Computed values

Mo2Se2STe, sheet by HSE06 (remark: doubtful: it includes the strain energy of another functional's geometry) -> enthalpy of mixing from the two-dimensional end members Mo2S3Te and Mo2Se3Te of the same structure type 1.418 meV per atom